DFT results

| formula | symmetry | system | method | remark | slope of the defect formation energy versus biaxial strain in the (001) plane (tensile positive) for charge state 0 [meV/%] | dE_f/dε (uniaxial stress ∥ [100], tensile ε > 0, q = 0) [meV/%] |
|---|---|---|---|---|---|---|
| monoclinic HfO2 | P21/c | C on O's site next to Y on Hf's site, in its lowest form at each charge | HSE06 | the supercell may bias an open shell's anisotropy; not checked against measurements | -251 | -114 |